First-principles data

| formula | symmetry | system | theory | remark | result |
|---|---|---|---|---|---|
| amorphous ternary oxide containing indium and gallium in a mole ratio of 1 to 2 | - | O atom (neighbours Ga at 1.87 Å (which has 5 O), In at 2.10 Å (5 O), In at 2.17 Å (6 O), In at 2.47 Å (6 O)), non-defective cell, melt-quench realization 5, spectrum broadened by 1 eV, photon energies calibrated using the experimental ZnO peak | LAK with a full core hole on r2SCAN geometries | not checked against measurements; a learned potential made the glass | X-ray absorption cross-section σ at O K-edge peak 1 of 3 1.16 Mb; O K-edge XAS peak cross-section (peak 2 of 3) 0.67 Mb; O K-edge XANES intensity at the top of peak 3 of 3 (as a cross section) 0.47 Mb |
| gas-phase reaction Ru(cyclo[CHCHCHCHN])(EtCp) + C6H5OH → Ru(OC6H5)(cyclo[CHCHCHCHN]) + EtCpH | - | second reactant: a molecular model of a phenolic hydroxyl; surface modeled: an oxidised carbon mask, or a resist; EtCpH: 1-ethylcyclopentadiene | ωB97X-D3(BJ) | the new group bends back onto the metal, which a surface may not allow | Ru-O distance (new bond, first product) 2.01 angstrom; Mayer bond order of the new Ru-O bond in the first product 0.62; Hirshfeld partial charge on the Ru atom of the first product 0.35 e |
| gaseous ReO2(NH2) | - | name: amidodioxorhenium | binary-encounter-Bethe (BEB) theory on G0W0 levels//ωB97X-D3(BJ) | not checked against measurements | total electron impact ionisation cross-section at 10 eV 0.179 Å²; total electron impact ionisation cross-section at 12 eV 0.515 Å²; total electron impact ionisation cross-section at 15 eV 1.60 Å²; total electron impact ionisation cross-section at 20 eV 3.85 Å²; total electron impact ionisation cross-section at 30 eV 7.05 Å²; total electron impact ionisation cross-section at 50 eV 9.90 Å² |
| reaction Ru(cyclo[C(CHCH3)CHCHCHCH])(EtCp)* → Ru(EtCp)* + cyclo[C(CHCH3)CHCHCHCH]* on Ru(10-11) | - | - | harmonic transition-state theory on r2SCAN+rVV10//rev-vdW-DF2 | the same calculation in rev-vdW-DF2 missed its lab check on barriers; an adsorbate's ring lies on the surface, and has nearly left its metal; close to its periodic image, so may depend on the cell's size; no saddle, and the path may rise further | log10 k_fwd (s⁻¹) at 200 °C -0.6; log10 k_fwd (s⁻¹) at 300 °C 1.9; log10 k_fwd (s⁻¹) at 400 °C 3.7 |
| F on O's site in amorphous In-Ga-Zn oxide (In:Ga:Zn = 3:2:1) | - | at an O site originally bonded to Ga at 1.98 Å, Ga at 2.11 Å, In at 2.12 Å, In at 2.19 Å | HISS | a learned potential made the glass; not checked against measurements; one site in one model | Fermi level, counted upwards from the conduction band minimum, at which the ion takes two electrons and parts into a neutral O vacancy and a distant ion (charge +1) 0.31 eV |
| reaction MoHCp(CO)3* → MoH(CO)3* + (Cp)* on Mo(110) precovered with 9.1 CO per nm² | - | 1.75 nm² surface supercell | harmonic transition-state theory on RPBE//rev-vdW-DF2 | only an estimate, as no saddle converged; may be too fast, as any rise to the separated fragments isn't counted | log10 k_fwd (s⁻¹) at 200 °C -28.0; log10 k_fwd (s⁻¹) at 300 °C -20.3; log10 k_fwd (s⁻¹) at 400 °C -14.8; log10 γ (reaction probability per gas-phase collision with the surface, no blocking by the layer, 300 °C) -36.5 |
| amorphous ternary oxide containing indium and zinc in a mole ratio of 1 to 3 | - | O atom (neighbours Zn at 1.92 Å (which has 4 O), Zn at 1.95 Å (3 O), Zn at 1.98 Å (4 O), Zn at 2.05 Å (4 O); 2.71 Å from the defect) at an O vacancy (charge 0; the missing O was bonded to 1 In and 3 Zn; nearest metals Zn at 1.5 Å, Zn at 1.5 Å, In at 2.1 Å, Zn at 2.5 Å and Zn at 3.0 Å), 1 eV broadening applied, energy calibrant: measured ZnO peak | LAK with a full core hole on r2SCAN geometries | such values missed their lab check; a learned potential made the glass; it may ionize in a larger cell | O K-edge XANES onset energy at σ = 0.25 Mb 531.74 eV; spectral centroid Ec of the oxygen K-edge absorption in the range 528 to 548 eV 538.47 eV; 1st peak energy in O K-XANES (of 3 peaks) 534.2 eV; O K-edge absorption peak energy (2nd of 3 peaks) 535.3 eV; oxygen K-edge NEXAFS peak position (3rd peak out of 3) 545.1 eV |
| reaction cyclo[CH2CHCHCHCHCH]* → C6H6* + H* on Si/Ti-terminated C54-TiSi2(131) (axes a < b < c) | - | - | harmonic transition-state theory on r2SCAN+rVV10//rev-vdW-DF2 | the same calculation in rev-vdW-DF2 missed its lab check on barriers | log10 k_fwd (s⁻¹) at 200 °C 5.4; log10 k_fwd (s⁻¹) at 300 °C 6.9; log10 k_fwd (s⁻¹) at 400 °C 7.9; log10 of the reverse rate constant in s⁻¹ at 300 °C, per site at unit coverages 2.5 |
| IrO(CH2CHCH2)* → IrO* + CH2CHCH2* on Ir(100) | - | - | optB88-vdW//rev-vdW-DF2 | this method puts whole depositions too far uphill | reaction energy relative to isolated adsorbed species, without coadsorbate interactions -1.00 eV |
| clean TaC(100) surface with an adsorbed In_5 cluster | - | lowest-energy isomer identified, without surface reaction | GGA-PBEsol | the same calculation in r2SCAN+rVV10 missed its lab check | Eb = [n E_adatom/slab − E_cluster/slab − (n − 1) E_slab]/n 0.34 eV; energy to remove one atom from the cluster as an isolated adatom 0.24 eV; binding energy per atom relative to free atoms (positive = bound) 2.83 eV; splitting energy into 3-atom + 2-atom adsorbed clusters 0.33 eV |
| HfCp(NMe2)3 adsorbed on GaN(0001), with NH2 on three in four of the top Ga atoms and NH3 on the rest | - | coverage 0.95 per nm², intact | HSE06-D3//r2SCAN+rVV10 | not checked against measurements; the slab has an unscreened polarization field | Ead (negative values indicate attraction to the surface) -0.82 eV |
| reaction Ru(acac)3(g) + 3 Al(C2H5)3(g) → RuAl(s) + 2 Al(C2H5)2(acac)(g) + 3/4 CHCCCH(g) + 5 C2H4(g) + 2 CO(g) + 21/4 H2(g) | - | acac: acetylacetonate | ωB97M(2) with measured sublimation enthalpies and rev-vdW-DF2's formation energy of the solid | the same calculation in ωB97M-V missed its lab check | reaction enthalpy at 298 K 3.18 eV |
| amorphous InGaZnO_x (In/Ga/Zn molar ratio 4/1/1) | - | mean spectrum of 56 random O atoms, without defects, with a broadening of 1 eV, energy calibration based on the measured peak position of ZnO | r2SCAN with a full core hole | not checked against measurements; a learned potential made the glass | X-ray absorption cross-section σ at O K-edge peak 1 of 2 0.93 Mb; O K-edge XAS peak cross-section (peak 2 of 2) 0.74 Mb |
| reaction Rh(acac)(cod)* → Rh(cyclo[CH2CH2CHCHCH2CHCHCH])(acac)* + H* on Rh(211) precovered with 5.6 Al per nm² | - | 1.78 nm² cell, acac: acetylacetonate, cod: 1,5-cyclooctadiene | r2SCAN+rVV10//rev-vdW-DF2 | the same calculation in rev-vdW-DF2 missed its lab check on clean surfaces' barriers; it may split as it lands; the slab's lower magnetic state isn't used | activation energy from the adsorbed reactant 1.11 eV |
| ScAl2 | #227 | free-standing (100) slab, 1.07 nm thick,, 11 atomic planes thick, aluminum outermost on each side | RPBE on rescaled r2SCAN geometries | this method missed its lab check on elements' work functions | workfunction ϕ 4.14 eV |
| alpha-quartz SiO2 | P3221 | C on Si's site next to Mg on Si's site, in its lowest form at each charge | HSE | depends on the cell's size; not checked against measurements | ΔEf (q = 0) at a hydrostatic volume change ΔV/V0 = -1.5% -7 meV; ΔEf (q = 0) at a hydrostatic volume change ΔV/V0 = +1.5% 7 meV; change in defect formation energy at -2% biaxial strain in the (001) plane for charge state 0 171 meV; change in defect formation energy at +2% biaxial strain in the (001) plane for charge state 0 -255 meV; ΔE_form (-1% strain, uniaxial stress ∥ [100], q = 0, most stable orientation) 33 meV; ΔE_form (+1% strain, uniaxial stress ∥ [100], q = 0, most stable orientation) -66 meV |
| clean alpha-Al2O3 (1-102) | - | ordered monolayer of the carboxylic acid C9H18O2 (R-COOH → RCOO* + H*, R = octyl, H* on a surface anion), Γ = 4.11 molecules nm⁻², 1/cell | optB88-vdW on rev-vdW-DF2 geometries | not checked against measurements | energy change per molecule on reaction of the gas with the uncoated surface (negative if energy is released) -3.98 eV |
| amorphous ternary oxide containing indium and gallium in a mole ratio of 1 to 5 | - | O atom (bonded to 1 In and 2 Ga; 3.36 Å from the defect) at interstitial H (charge -1; as H on metal; nearest metals Ga at 1.5 Å, Ga at 3.0 Å, Ga at 3.0 Å, Ga at 3.2 Å and Ga at 3.3 Å) | LAK on r2SCAN geometries | such values missed their lab check; a learned potential made the glass; usually not the lowest form at this charge | nuclear quadrupole coupling constant C_Q of ¹⁷O 4.73 MHz |
| pristine α-MoO3(010) | - | ligand transfer O* + SOF2 → O-SOF* + F*, which hands F to a top Mo atom (originally bonded to 6 O), surface unit cell of 1.29 nm² | HSE06-D3(BJ)//r2SCAN+rVV10 | not checked against measurements; the slab may be too thin | adsorption energy of the unreacted molecule (negative = exothermic) -0.20 eV; ΔE_rxn (separated reactants → product) 0.60 eV |
| parallel two-layer stack with HfSe2 (AbC) below and MgBr2 (AbC) above | - | site order bottom to top, uppercase = anion, coherently strained layers | rev-vdW-DF2 with spin-orbit coupling | not checked against measurements | vacuum-aligned VBM at Γ (upper-side vacuum) -5.443 eV; proportion of the valence-band-edge state localised in layer 1 from the bottom 100 %; proportion of the valence-band-edge state localised in layer 2 from the bottom 0.00 %; conduction band edge at M with respect to the vacuum level above the slab -5.017 eV; contribution of layer 1 from the bottom to the conduction band minimum 100 %; contribution of layer 2 from the bottom to the conduction band minimum 0.00 % |
| W | #223 | Mn_i diffusion | r²SCAN | this method missed its lab check | highest saddle-point energy relative to the substitutional solute 5.89 eV |
| one Cd atom on free-standing graphene with a six-atom hole (one ring) whose 6 rim atoms each carry one F | - | - | HSE06+rVV10 on r2SCAN+rVV10 geometries | not checked against measurements | permeation barrier across the sheet, referenced to the landing site 3.08 eV |
| Ti2AlN | P63/mmc | In migration by the vacancy mechanism, on Al's site, paired with a vacancy of Al | PBEsol on r2SCAN geometries | not checked against measurements | vacancy–solute binding energy, positive for attraction 0.14 eV |
| free-standing Hf0.5Zr0.5O2 slab (parent phase: non-polar orthorhombic Pbcn, orientation: (111), cation layers: 5) | - | indexing basis (a, b, c) = (4.9, 5.7, 5.2) Å, interleaved Hf and Zr planes, ε∥ = +1.5% (biaxial), both faces bare | LDA on r2SCAN+rVV10 geometries | not checked against measurements; it may have no barrier to the lower form; only metastable | surface energy per unit area (mean of both faces, relative to the equally strained crystal) 1.5 J m-2; ΔE vs. unstrained bulk m-phase (P21/c) 690.1 meV per cation; vacuum-level difference ΔE_vac between the two sides (absolute value) 0.10 eV |
| ZrCp(NMe2)3 adsorbed on fluorinated monoclinic ZrO2(-111), with 18.0 F per nm² | - | undissociated, 0.75 molecules/nm² | HSE06-D3//r2SCAN+rVV10 | not checked against measurements; the surface is metastable, as it has a lower form; a bond of the surface opens | Ead (negative values indicate attraction to the surface) -1.40 eV |
| amorphous ternary oxide containing gallium and zinc in a mole ratio of 1 to 2 | - | O atom (bonded to 1 Ga and 3 Zn; 3.47 Å from the defect) at an O vacancy (charge +2; the missing O was bonded to 1 Ga and 3 Zn; nearest metals Zn at 2.1 Å, Ga at 2.3 Å, Zn at 2.5 Å, Zn at 2.7 Å and Zn at 2.9 Å) | r²SCAN | such values missed their lab check; a learned potential made the glass; includes a lasting rearrangement of the glass | nuclear quadrupole coupling constant C_Q of ¹⁷O 3.18 MHz; electric field gradient asymmetry parameter 0.30 |
| initially clean Ag(100) after adsorption of 12.0 F atoms per nm² | - | reaction F(g) → F(surface), surface unit cell of 1.33 nm² | rev-vdW-DF2//r2SCAN+rVV10 | r2SCAN+rVV10 missed its lab check; a rebuilt layer, which a real surface needn't reach | avg. reaction energy, zero to current coverage -3.52 eV |
| bare hexagonal La2O3(0001) | - | surface O atom (bonded to 3 La, and to Si of the adsorbate; 0.5 Å above the adsorbate-free surface's top heavy atom) beside reacted SiH2Cl2 (split into ClH2Si (on La and O) and Cl (on La)), coverage 0.83 per nm² | r2SCAN ΔSCF on r2SCAN+rVV10 geometries | its lab check passed, but had no case like this; other products may be lower; a little less sure, as it converged slowly | O 1s core ionization energy (relative to the vacuum level of the surface with no adsorbate, calibrated using one experimental peak) 535.51 eV |
| amorphous ternary oxide containing gallium and zinc in a mole ratio of 5 to 1 | - | O atom (bonded to 3 Ga; 3.02 Å from the defect) at an O vacancy (charge +2; the missing O was bonded to 4 Ga; nearest metals Ga at 2.0 Å, Ga at 2.1 Å, Ga at 2.3 Å, Ga at 2.4 Å and Ga at 3.6 Å) | HSE06 on r2SCAN geometries | such values missed their lab check; a learned potential made the glass | nuclear quadrupole coupling constant C_Q of ¹⁷O 5.82 MHz |
| zinc-blende SiGe | F-43m | B on Si's site next to a vacancy of Si, an ordered alloy, net spin 2 μB at charge -1 and 1 μB at charge -2 | DD-r2SCAN | the spin is unsure; the pair isn't bound at some charges; such barriers missed their lab check, and real ones can be far lower | Marcus barrier for conduction-band electron capture by the -1 charge state 0.08 eV |
| S-decorated O vacancy near the interface of amorphous SiO2 on amorphous InGaZnO4 | - | 0.3 Å into the a-SiO2 from interface 1 | r²SCAN | one site in one model; shallow levels aren't counted; includes a wider rearrangement of the stack; a charge that is stable in HSE06 wasn't tried in r2SCAN; its depth differs with its charge | lowest-formation-energy charge state with the Fermi level at the valence band edge of amorphous InGaZnO4 2 e; most stable charge state when EF lies at the CBM of a-InGaZnO4 0.00 e |
| cubic ZnSe | - | As_Se center, M_tot = 0 μ_B at q = +1, M_tot = 1 μ_B at q = 0 | r²SCAN | one charge would lose its carrier to a band | mass-weighted displacement ΔQ between charge states +1 and 0 12.96 amu^½ Å; largest atomic displacement between the +1 and 0 charge states 0.75 angstrom |